Compound & System & Theory & Remark & Electronic contribution to the reaction energy [eV] & Reaction Gibbs energy at 200 °C with all gaseous species at partial pressures of 1 bar [eV] & Reaction Gibbs energy at 300 °C with all gaseous species at partial pressures of 1 bar [eV] & Reaction Gibbs energy at 400 °C with all gaseous species at partial pressures of 1 bar [eV] \\
\hline
rhodium film growth reaction RhF$_6$(g) + 3 Al(CH$_3$)$_3$(g) → Rh(s) + 3 Al(CH$_3$)F$_2$(g) + 6 CH$_3$(g) & - & r2SCAN+rVV10//rev-vdW-DF2 & this method missed its lab check, putting depositions too far uphill & -5.84 & -9.81 & -10.53 & -11.23 \\
reaction Ru(acac)2(CO)2(g) + 18 O3(g) → Ru(s) + 12 CO2(g) + 7 H2(g) + 18 O2(g) & acac: acetylacetonate & rev-vdW-DF2 & this method missed its lab check, putting depositions too far uphill & -57.89 & -70.45 & -72.84 & -75.21 \\
reaction of MoF$_5$(g) with 5/6 B$_2$H$_6$(g) to give Mo(s), 5/3 BF$_3$(g) and 5/2 H$_2$(g) & - & rev-vdW-DF2 & this method missed its lab check, putting depositions too far uphill & -4.59 & -5.95 & -6.18 & -6.42 \\